Relaxed structures from a DFT study of a neutral Pb atom on Si's site in clean Si(001)-2×1, calculated in a cell of four dimers

They can include metastable forms and reference structures, such as a clean host or a free molecule. Learned potentials proposed many of the starting structures, and made any amorphous part.

A slab (H16PbSi111), relaxed in r2SCAN+rVV10 with the first 32 atoms held:
128
Lattice="10.8716 0 0 0 10.8716 0 0 0 32.5" pbc="T T F"
H 3.276 0.558 6
H 8.711 0.558 6
H 4.878 2.16 6
H 10.314 2.16 6
H 0.558 3.276 6
H 5.994 3.276 6
H 2.16 4.878 6
H 7.596 4.878 6
H 3.276 5.994 6
H 8.711 5.994 6
H 4.878 7.596 6
H 10.314 7.596 6
H 0.558 8.711 6
H 5.994 8.711 6
H 2.16 10.314 6
H 7.596 10.314 6
Si 4.077 1.359 6.968
Si 9.513 1.359 6.968
Si 1.359 4.077 6.968
Si 6.795 4.077 6.968
Si 4.077 6.795 6.968
Si 9.513 6.795 6.968
Si 1.359 9.513 6.968
Si 6.795 9.513 6.968
Si 0 0 8.327
Si 5.436 0 8.327
Si 2.718 2.718 8.327
Si 8.154 2.718 8.327
Si 0 5.436 8.327
Si 5.436 5.436 8.327
Si 2.718 8.154 8.327
Si 8.154 8.154 8.327
Si 6.799 1.339 9.68
Si 1.36 1.36 9.689
Si 4.078 4.078 9.694
Si 9.532 4.072 9.673
Si 1.339 6.799 9.68
Si 6.793 6.793 9.686
Si 4.072 9.532 9.673
Si 9.512 9.512 9.696
Si 5.437 2.685 11.031
Si 2.685 5.436 11.031
Si 8.187 5.435 11.018
Si 5.435 8.187 11.018
Si 2.715 0.003 11.053
Si 0.003 2.715 11.053
Si 10.868 8.156 11.068
Si 8.156 10.868 11.068
Si 6.918 3.964 12.304
Si 3.964 6.918 12.304
Si 9.536 1.346 12.427
Si 4.073 1.353 12.426
Si 1.353 4.073 12.426
Si 9.506 6.787 12.427
Si 1.346 9.536 12.427
Si 6.787 9.506 12.427
Si 0.006 0.006 13.798
Si 2.673 2.673 13.792
Si 8.197 2.699 13.788
Pb 5.444 5.444 13.806
Si 10.866 5.43 13.789
Si 2.699 8.197 13.788
Si 8.173 8.173 13.795
Si 5.43 10.866 13.79
Si 6.796 1.363 15.126
Si 1.363 6.796 15.126
Si 9.524 9.524 15.136
Si 1.341 1.341 15.188
Si 9.517 4.084 15.18
Si 4.084 9.517 15.18
Si 3.947 3.947 15.261
Si 6.918 6.918 15.319
Si 8.15 0.004 16.486
Si 5.435 2.679 16.524
Si 2.678 5.435 16.524
Si 0.005 8.15 16.486
Si 10.869 2.723 16.561
Si 8.196 5.439 16.602
Si 5.439 8.196 16.602
Si 2.723 10.869 16.561
Si 9.483 1.335 17.884
Si 4.108 1.359 17.919
Si 1.359 4.109 17.92
Si 6.766 4.053 17.887
Si 4.053 6.766 17.887
Si 9.573 6.821 17.92
Si 1.336 9.482 17.884
Si 6.822 9.572 17.92
Si 8.093 2.662 19.248
Si 2.662 8.092 19.25
Si 10.849 10.849 19.243
Si 5.46 0.025 19.296
Si 2.776 2.776 19.25
Si 5.414 5.414 19.252
Si 0.025 5.46 19.298
Si 8.217 8.216 19.251
Si 1.38 1.38 20.487
Si 9.477 4.053 20.507
Si 6.818 6.82 20.489
Si 4.053 9.478 20.506
Si 6.778 1.351 20.743
Si 4.098 4.101 20.728
Si 1.352 6.778 20.745
Si 9.54 9.537 20.726
Si 2.715 0.001 21.824
Si -0.001 2.714 21.825
Si 8.144 5.438 21.833
Si 5.438 8.147 21.833
Si 8.159 0.002 22.132
Si 5.436 2.727 22.139
Si 2.729 5.436 22.143
Si 0.004 8.159 22.136
Si 3.922 1.358 23.367
Si 9.521 1.51 23.375
Si 1.357 3.921 23.368
Si 6.942 4.088 23.385
Si 9.36 6.796 23.37
Si 4.088 6.947 23.385
Si 6.799 9.358 23.371
Si 1.516 9.519 23.376
Si 0.708 0.706 24.113
Si 10.168 4.733 24.097
Si 6.147 6.147 24.126
Si 4.741 10.174 24.104
Si 2.278 2.277 24.828
Si 8.602 3.165 24.822
Si 7.722 7.72 24.837
Si 3.172 8.608 24.827

A slab (H16PbSi111), relaxed in r2SCAN+rVV10 with the first 32 atoms held:
128
Lattice="10.8716 0 0 0 10.8716 0 0 0 32.5" pbc="T T F"
H 3.276 0.558 6
H 8.711 0.558 6
H 4.878 2.16 6
H 10.314 2.16 6
H 0.558 3.276 6
H 5.994 3.276 6
H 2.16 4.878 6
H 7.596 4.878 6
H 3.276 5.994 6
H 8.711 5.994 6
H 4.878 7.596 6
H 10.314 7.596 6
H 0.558 8.711 6
H 5.994 8.711 6
H 2.16 10.314 6
H 7.596 10.314 6
Si 4.077 1.359 6.968
Si 9.513 1.359 6.968
Si 1.359 4.077 6.968
Si 6.795 4.077 6.968
Si 4.077 6.795 6.968
Si 9.513 6.795 6.968
Si 1.359 9.513 6.968
Si 6.795 9.513 6.968
Si 0 0 8.327
Si 5.436 0 8.327
Si 2.718 2.718 8.327
Si 8.154 2.718 8.327
Si 0 5.436 8.327
Si 5.436 5.436 8.327
Si 2.718 8.154 8.327
Si 8.154 8.154 8.327
Si 6.799 1.339 9.681
Si 1.36 1.36 9.689
Si 4.078 4.078 9.694
Si 9.532 4.073 9.672
Si 1.339 6.799 9.681
Si 6.793 6.793 9.686
Si 4.073 9.532 9.672
Si 9.511 9.511 9.696
Si 5.436 2.685 11.032
Si 2.685 5.436 11.032
Si 8.187 5.435 11.018
Si 5.435 8.187 11.018
Si 2.715 0.003 11.053
Si 0.003 2.715 11.053
Si 10.867 8.156 11.068
Si 8.156 10.867 11.068
Si 6.919 3.963 12.304
Si 3.963 6.919 12.304
Si 9.536 1.347 12.428
Si 4.072 1.353 12.426
Si 1.353 4.072 12.426
Si 9.506 6.787 12.427
Si 1.347 9.536 12.428
Si 6.787 9.506 12.427
Si 0.013 0.012 13.797
Si 2.68 2.68 13.793
Si 8.19 2.693 13.789
Si 10.86 5.424 13.789
Pb 5.454 5.453 13.803
Si 2.693 8.191 13.789
Si 8.179 8.179 13.796
Si 5.424 10.86 13.789
Si 6.788 1.355 15.127
Si 1.355 6.788 15.127
Si 9.532 9.532 15.135
Si 1.348 1.348 15.188
Si 9.511 4.078 15.18
Si 4.078 9.51 15.18
Si 3.957 3.957 15.258
Si 6.926 6.926 15.321
Si 8.15 0.004 16.486
Si 5.433 2.679 16.524
Si 2.679 5.434 16.524
Si 0.004 8.15 16.486
Si 10.869 2.722 16.561
Si 8.196 5.438 16.602
Si 5.438 8.196 16.602
Si 2.723 10.868 16.561
Si 9.482 1.335 17.885
Si 4.108 1.359 17.92
Si 1.359 4.108 17.919
Si 6.766 4.051 17.887
Si 4.052 6.766 17.888
Si 9.572 6.821 17.92
Si 1.336 9.481 17.884
Si 6.822 9.571 17.92
Si 10.814 10.813 19.242
Si 5.496 0.06 19.295
Si 2.74 2.74 19.253
Si 8.128 2.696 19.251
Si 5.378 5.378 19.25
Si 0.061 5.495 19.295
Si 2.696 8.127 19.252
Si 8.181 8.181 19.253
Si 1.334 1.337 20.488
Si 9.52 4.098 20.506
Si 6.773 6.776 20.488
Si 4.095 9.524 20.506
Si 6.82 1.393 20.745
Si 4.056 4.057 20.728
Si 1.394 6.819 20.746
Si 9.496 9.495 20.726
Si 2.712 0.001 21.825
Si 10.867 2.715 21.825
Si 8.142 5.438 21.832
Si 5.434 8.145 21.832
Si 8.161 0.002 22.133
Si 5.436 2.728 22.14
Si 2.729 5.435 22.142
Si 0.003 8.159 22.135
Si 4.073 1.208 23.367
Si 9.671 1.36 23.377
Si 1.208 4.069 23.366
Si 6.795 4.238 23.384
Si 9.509 6.644 23.369
Si 4.24 6.792 23.387
Si 6.647 9.505 23.366
Si 1.365 9.668 23.375
Si 2.016 2.012 24.113
Si 8.855 3.418 24.111
Si 7.453 7.449 24.117
Si 3.426 8.854 24.109
Si 0.448 0.444 24.832
Si 10.428 4.989 24.816
Si 4.996 10.428 24.816
Si 5.884 5.881 24.853
